{"formula": "MnRhAl", "sg": "P4/mmm", "case": "(100) face", "xc": "r2SCAN", "surface energy [J/m2]": 1.9}
{"formula": "Mo₂AlGe₃", "sg": "P1", "xc": "r2SCAN", "bulk modulus [GPa]": 178}
{"formula": "WCo₆Ge", "sg": "Fm3̄m", "xc": "r2SCAN", "volume [Å³/atom]": 11}
{"formula": "ZnInSbTe", "sg": "R3m", "xc": "r²SCAN+rVV10", "shear modulus [GPa]": 21, "Young's modulus [GPa]": 54}